Computed values

AM05 predicts that KAlPH (P6_3mc, No. 186) has an enthalpy of formation of -0.50 eV atom⁻¹.

PBEsol gives YOs2GeAs (I4mm) an enthalpy of formation of -0.43 eV atom⁻¹.

rSCAN predicts that NaTaF6 (P4_2/mcm, No. 132) (remark: doubtful: it includes the strain energy of another functional's geometry) has an enthalpy of formation of -3.46 eV atom⁻¹.

MACE-MPA-0 (machine-learned potential) predicts that Sc4NbV3Si4 (I-42m, No. 121) has an enthalpy of formation of -0.64 eV atom⁻¹.

MACE-MPA-0 (machine-learned potential) predicts that CsRb3Mg4Bi4 (I4mm, No. 107) has an enthalpy of formation of -0.46 eV atom⁻¹.

HSE06 predicts that Ga2AlPAs2 (Cm) (remark: doubtful: it includes the strain energy of another functional's geometry) has an enthalpy of formation of -0.54 eV atom⁻¹.

optB88-vdW predicts that Ga2Si2S3O3 (P1, No. 1) (remark: doubtful: it includes the strain energy of another functional's geometry) has an enthalpy of formation of -1.40 eV atom⁻¹.

optPBE-vdW gives AlGeO3 (P-31m, No. 162) an enthalpy of formation of -2.45 eV atom⁻¹.

AM05+SOC predicts that SnGe2C2 (Imm2, No. 44) (remark: doubtful: it includes the strain energy of another functional's geometry) has an enthalpy of formation of 1.10 eV atom⁻¹.

LDA predicts that BaPdSiGe2 (I4mm, No. 107) has an enthalpy of formation of -0.62 eV atom⁻¹.

r2SCAN predicts that ScAgZn2 (F-43m, No. 216) has an enthalpy of formation of -0.27 eV atom⁻¹.

PET-OMat-S (machine-learned potential) predicts that La2Lu4CuAg (I4mm, No. 107) has an enthalpy of formation of -0.09 eV atom⁻¹.

r2SCAN predicts that Cd2CuZnO4 (P-42m) (remark: doubtful: it relaxed to a cell whose proportions differ from the given one's by over 8%) has an enthalpy of formation of -1.09 eV atom⁻¹.

PET-OMAD-S (machine-learned potential) gives CsYMgSe3 (Cmcm, No. 63) an enthalpy of formation of -1.59 eV atom⁻¹.

HSE06 gives TaWZr2C4 (Pmm2, No. 25) (remark: doubtful: it includes the strain energy of another functional's geometry) an enthalpy of formation of -0.12 eV atom⁻¹.

PBEsol gives Y2InSi (Amm2, No. 38) an enthalpy of formation of -0.68 eV atom⁻¹.